First-principles data

Within hybrid DFT (HSE06), Li on Ga's site next to N on O's site in β-Ga2O3 (space group C2/m) (remark: Li_Ga–N_O(+5) has rearranged away from the named sites; the host may rearrange around Li_Ga–N_O(+5); Li_Ga–N_O(+5) may not be converged) is found to have an E_bind (> 0 is attractive) for Fermi level at the host's own trapped hole's level of 3.85 eV.
The Te self-interstitial in In₂TeO₆ (space group P321) was studied in r2SCAN with HSE06 band edges (remark: further charges may be stable), where its spectral width of the emission at room temperature (e⁻ capture, initial q = +6) equals 0.52 eV.
Within r2SCAN with HSE06 band edges, interstitial F in BaTiF6 (space group R-3m) (in the growth that favours it most) is found to have a formation energy (charge +1, Fermi level at VBM) of 0.68 eV, a formation energy (charge 0, Fermi level at VBM) of 2.17 eV and a formation energy (charge -1, Fermi level at VBM) of 4.82 eV.
Within DFT (r2SCAN), a random alloy of Zr2NiP0.5As1.5 (space group P63/mmc) is found to have a volume of 17 Å³/atom.